Simulation summary

According to DFT (r2SCAN), a freestanding NW (wire axis ∥ [110], D = 2.3 nm) of cubic Au (space group Fm-3m, No. 225) (69 atoms per repeat) has a g(EF), electronic density of states per atom at the Fermi level of 0.340 states/(eV atom).
According to DFT (r2SCAN), a self-supporting film (orientation (10-11), thickness 1.78 nm) of hexagonal Ti (space group P63/mmc, No. 194) (16 atomic layers, both faces Ti-terminated and cut 0.37 Å above the next layer) (remark: magnetic here, unlike the bulk, perhaps spuriously; functionals differ widely on its moments) has a g(EF), electronic density of states per atom at the Fermi level of 0.613 states/(eV atom).
According to RPBE on rescaled r²SCAN geometries, a free-standing 1.09 nm thick (110) film of TaN (space group Fm-3m) (7 atomic layers) has a g(EF), electronic density of states per atom at the Fermi level of 0.442 states/(eV atom).
According to r²SCAN on PBEsol geometries, a random distribution of Ga on the Si sublattice of orthorhombic Si2 Ti1 (space group Fddd, No. 70) (11.9 per 100 lattice sites, or 18% of the Si sites) has a g(EF), electronic density of states per atom at the Fermi level of 0.45 states/(eV atom).
According to DFT (PBEsol), a random distribution of Rh on the Ta sublattice of cubic Ta (space group Im-3m, No. 229) (3.0 per 100 lattice sites) has a g(EF), electronic density of states per atom at the Fermi level of 1.1 states/(eV atom).
According to PBEsol on rescaled r²SCAN geometries, a self-supporting film (orientation (101), thickness 0.33 nm) of tetragonal Pt2 Si1 (space group I4/mmm, No. 139) (3 atomic layers, both faces Pt-terminated and cut 0.82 Å above the next Si layer) has a g(EF), electronic density of states per atom at the Fermi level of 0.420 states/(eV atom).
According to PBEsol + non-self-consistent spin-orbit coupling on rescaled r²SCAN geometries, a self-supporting film (orientation (10-10), thickness 0.71 nm) of trigonal N1 Ta2 (space group P-3m1, No. 164) (8 atomic layers, both faces Ta-terminated and cut 0.89 Å above the next Ta layer) (remark: functionals differ widely on its moments) has a g(EF), electronic density of states per atom at the Fermi level of 0.730 states/(eV atom).
According to LDA on PBEsol geometries, a random distribution of Br on the Al sublattice of cubic Al (space group Fm-3m, No. 225) (5.8 per 100 lattice sites) (remark: the lattice partly rebuilt itself on relaxing; a cell changed shape, which a film might not allow) has a g(EF), electronic density of states per atom at the Fermi level of 0.41 states/(eV atom).
According to PBEsol on rescaled r²SCAN geometries, a free-standing 1.91 nm thick (110) film of ScAl (space group Pm-3m) (8 atomic layers) has a g(EF), electronic density of states per atom at the Fermi level of 0.537 states/(eV atom).
At the RPBE on rescaled PBEsol geometries level, a free-standing 0.99 nm diameter [110] nanowire of Ni (space group Fm-3m) (18 atoms per repeat) shows a g(EF), electronic density of states per atom at the Fermi level of 1.89 states/(eV atom).
According to RPBE on rescaled r²SCAN geometries, a self-supporting film (orientation (100), thickness 1.1 nm) of tetragonal Al2 Cu1 (space group I4/mcm, No. 140) (11 atomic layers, both faces Al-terminated and cut 1.09 Å above the next Al layer, with 3.5 H atoms/nm² adsorbed in an ordered layer on the top face) (remark: partly reconstructed from the ideal cut) has a N(EF) per atom of the conductor of 0.372 states/(eV atom).
At the PBEsol + non-self-consistent spin-orbit coupling on rescaled r²SCAN geometries level, a free-standing 2.83 nm thick (001) film of Os2Al3 (space group I4/mmm) (20 atomic layers, both faces Al-terminated and cut 1.26 Å above the next Os layer) shows a g(EF), electronic density of states per atom at the Fermi level of 0.324 states/(eV atom).
At the r²SCAN on PBEsol geometries level, C atoms dispersed at random in the lattice interstices of cubic Al1 Co1 (space group Pm-3m, No. 221) (6.1 per 100 lattice sites, begun with parallel moments) (remark: not fully relaxed; this functional tends to overestimate metals' moments) shows a g(EF), electronic density of states per atom at the Fermi level of 0.30 states/(eV atom).
At the PBEsol + non-self-consistent spin-orbit coupling on rescaled r²SCAN geometries level, a free-standing 1 nm diameter [0001] nanowire of Re (space group P63/mmc) (24 atoms per repeat) shows a g(EF), electronic density of states per atom at the Fermi level of 1.26 states/(eV atom).
At the DFT (PBEsol) level, randomly placed Si atoms on Ca sites in CaSi (space group Cmcm) (6.2 per 100 lattice sites, or 12% of the Ca sites) (remark: many defects may have changed form on relaxing) shows a g(EF), electronic density of states per atom at the Fermi level of 0.37 states/(eV atom).
At the DFT (r2SCAN) level, a freestanding NW (wire axis ∥ [10-10], D = 0.45 nm) of hexagonal Si2 Ta1 (space group P6222, No. 180) (9 atoms per repeat, as Ta3Si6) (remark: partly reconstructed from the ideal cut) shows a g(EF), electronic density of states per atom at the Fermi level of 0.481 states/(eV atom).
According to LDA on PBEsol geometries, a random distribution of Zr on the W sublattice of cubic W (space group Im-3m, No. 229) (3.0 per 100 lattice sites) has a g(EF), electronic density of states per atom at the Fermi level of 0.42 states/(eV atom).
According to PBEsol on rescaled r²SCAN geometries, a self-supporting film (orientation (10-11), thickness 0.41 nm) of hexagonal Si2 V1 (space group P6222, No. 180) (9 atomic layers, both faces Si-terminated and cut 0.60 Å above the next Si layer) has a g(EF), electronic density of states per atom at the Fermi level of 0.517 states/(eV atom).
At the DFT (r2SCAN) level, a free-standing 1.14 nm thick (110) film of Cu (space group Fm-3m) (9 atomic layers, with 5.5 H atoms/nm² adsorbed in an ordered layer on the top face) shows a N(EF) per atom of the conductor of 0.316 states/(eV atom).
At the PBEsol on rescaled r²SCAN geometries level, a free-standing 0.45 nm thick (001) film of Cu3Al (space group Pmmn) (with the a axis shorter than b, 4 atomic layers, both faces Al/Cu-terminated and cut 0.77 Å above the next Cu layer) shows a g(EF), electronic density of states per atom at the Fermi level of 0.407 states/(eV atom).
At the LDA on PBEsol geometries level, amorphous-phase Ru54Al36N10 (melt-quenched) (remark: a learned potential made the glass) shows an electronic DOS N(εF) per atom of 0.70 states/(eV atom).
According to DFT (PBEsol), randomly placed Mo atoms on Si sites in MoSi2 (space group I4/mmm) (5.8 per 100 lattice sites, or 9% of the Si sites, begun with parallel moments) (remark: run without spin, though such a defect may be magnetic; relaxed without spin) has a g(EF), electronic density of states per atom at the Fermi level of 0.26 states/(eV atom).
At the DFT (PBEsol) level, randomly placed Cl atoms on Rh sites in Rh (space group Fm-3m) (2.9 per 100 lattice sites) shows a g(EF), electronic density of states per atom at the Fermi level of 1.2 states/(eV atom).
At the RPBE on rescaled r²SCAN geometries level, a free-standing 1.8 nm thick (100) film of HfN (space group Fm-3m) (8 atomic layers) shows a g(EF), electronic density of states per atom at the Fermi level of 0.293 states/(eV atom).